## Ca2Pt4CuGe3 (P-4m2), neutral Ca vacancy, 30-atom cell
PBEsol results
mean density of states in a window of roughly ±0.4 eV centred on EF: 0.472 states/eV per atom